First-principles data

Calculations on YAg<sub>7</sub>Al<sub>6</sub>O<sub>14</sub> (space group R-3, No. 148) with r2SCAN yield a cell volume per atom of 11.7 A^3/atom.
Calculations on Cu8SiS6 (space group Pmn21) with derived from a search for surface states (r2SCAN) yield a surface-to-bulk band gap ratio (semilocal DFT) of 93 %.
Calculations on Zr<sub>5</sub>Co<sub>4</sub> (space group I-43m, No. 217) with r2SCAN yield a cell volume per atom of 17.2 A^3/atom.
With a fit to the RPA's screening (on r2SCAN's bands), we obtain for KScSe2 (space group R-3m) a range-separation parameter of the model dielectric function of 1.21 Å⁻¹.
Calculations on B3AsO6 (space group C2) with HSE06 yield a computed electronic band gap of 6.14 eV.
With HSE06, we obtain for CsGdF<sub>4</sub> (space group Cmcm, No. 63) a computed electronic band gap of 8.09 eV.
With r2SCAN+D4, we obtain for HAsO3 (space group P-1) a rigidity modulus of 45 GPa and a tensile modulus of 114 GPa.
Calculations on Ac<sub>5</sub>InAs<sub>4</sub> (space group Cmcm, No. 63) with r2SCAN+rVV10 yield a formation energy per atom of -1.53 eV per atom.
With r2SCAN, we obtain for TaIr4Ge (space group Cm) a cell volume per atom of 14.9 A^3/atom.
With r2SCAN+rVV10, we obtain for InPa2O6 (space group P-3m1) a formation energy per atom of -3.28 eV per atom.
With r2SCAN, we obtain for Si<sub>9</sub>P<sub>4</sub>S<sub>12</sub> (space group I-43m, No. 217) a net spin moment of 0.00 μB/atom.
With HSE06, we obtain for BeReON<sub>2</sub>H (space group R3m, No. 160) a computed electronic band gap of 1.14 eV.
Calculations on AlCrO<sub>3</sub> (space group C2/c, No. 15) with HSE06 yield a formation energy per atom of -2.73 eV per atom.
With r2SCAN+rVV10, we obtain for Ba<sub>2</sub>(PO<sub>4</sub>)I (space group I4/mcm, No. 140) a cell volume per atom of 19.6 A^3/atom.
Calculations on In8Ga6AlMoF32 (space group P2/m) with r2SCAN (remark: the magnetic order is undecided) yield a net spin moment of 0.06 μB/atom.
Calculations on Ni<sub>17</sub>Ga<sub>6</sub>O<sub>26</sub> (space group P1, No. 1) with r2SCAN+U yield a formation energy per atom of -1.49 eV per atom.
Calculations on Ag2HgSiO4 (space group Fmm2) with r2SCAN+rVV10 yield a formation energy per atom of -1.25 eV per atom.
Calculations on a (1 1 2) slab of Ta<sub>2</sub>NbW<sub>2</sub>Re<sub>4</sub> (space group I4/mmm, No. 139) with r2SCAN yield an E<sub>vac</sub> − E<sub>F</sub> of 4.53 eV.
With r2SCAN, we obtain for CsHfAsS (space group P2<sub>1</sub>/m, No. 11) a net spin moment of 0.00 μB/atom.
With r2SCAN, we obtain for Ti<sub>4</sub>Al<sub>2</sub>Bi (space group I4/mmm, No. 139) an elongation of the Wulff polyhedron of 1, a relative area of the most exposed facet family in the Wulff construction of 50 % and an area-averaged γ of the equilibrium crystal shape (ECS) of 1.04 J/m^2.
With r2SCAN, we obtain for BaOs<sub>2</sub>P<sub>2</sub> (space group I4/mmm, No. 139) (face: (0 0 1)) a relative area of the {001} form in the equilibrium morphology of 37 %.
With r2SCAN, we obtain for the (10-11) surface of Li2BaSrP2 (space group P-3m1) an IP of 2.60 eV.
With r2SCAN+U with 1 eV on Co, we obtain for CoVO<sub>4</sub> (space group Cmcm, No. 63) (element: O, u: Co 1) a surface oxygen vacancy formation energy of 0.91 eV.
With r2SCAN, we obtain for a (1 1 0) slab of NbRh (space group P4/mmm, No. 123) an E<sub>vac</sub> − E<sub>F</sub> of 4.37 eV.
With r2SCAN, we obtain for a single copper impurity atom in ScHfW<sub>3</sub>C<sub>5</sub> (space group Pmm2, No. 25) an enthalpy of dissolution per Cu atom of 3.38 eV, an enthalpy of solution of Cu at saturation of 3.38 eV, a Cu impurity relaxation volume Ω<sub>rel</sub> of 8.4 Å3 and an excess of the dissolution enthalpy at saturation over its element-referenced value of 0.00 eV.
Calculations on Cs<sub>2</sub>Cu<sub>2</sub>SnSe<sub>2</sub>S<sub>2</sub> (space group C2/c, No. 15) with r2SCAN+rVV10 yield a volumetric mass density of 4.53 g/cc, an energy above the lowest-energy combination of other phases of 27 meV per atom and a cohesive energy of 3.57 eV per atom.
With HSE06, we obtain for ThAuIn (space group F-43m, No. 216) a computed lowest direct bandgap of 0.34 eV and a computed E<sub>g</sub>^SOC of 0.28 eV.
Calculations on ScCu<sub>2</sub>Si<sub>2</sub> (space group I4/mmm, No. 139) with r2SCAN yield a formation energy per atom of -0.53 eV per atom.
Calculations on AgVTeO<sub>5</sub> (space group P2<sub>1</sub>/c, No. 14) with HSE06 yield a computed electronic band gap of 3.75 eV.
Calculations on KMgH2(BH4) (space group Cmcm) with r2SCAN yield a volumetric mass density of 1.21 g/cc, an energy above the lowest-energy combination of other phases of 77 meV per atom and a cohesive energy of 2.84 eV per atom.
With r2SCAN, we obtain for Rb<sub>2</sub>ZrTe<sub>3</sub> (space group P2<sub>1</sub>/c, No. 14) a volumetric mass density of 4.48 g/cc, an energy above the lowest-energy combination of other phases of -18 meV per atom and a cohesive energy of 3.56 eV per atom.
Calculations on Hf<sub>2</sub>Te (space group C2/m, No. 12) with r2SCAN yield an elongation of the Wulff polyhedron of 1.55, an equilibrium morphology flatness of 1.38, a relative area of the most exposed facet family in the Wulff construction of 42 %, an area-averaged γ of the equilibrium crystal shape (ECS) of 0.90 J/m^2, a ΔE<sub>f</sub> (5 nm particle) of -0.371 eV per atom and a particle sphericity from the Wulff construction of 0.84.